Calculated properties

With DFT-HSE06, we obtain for BeZn₂ in I4/mmm a heat of formation of 0.19 eV per atom.
Calculations on Sr₂AuAs in Fm3̄m with DFT-PBEsol yield a heat of formation of -0.94 eV per atom.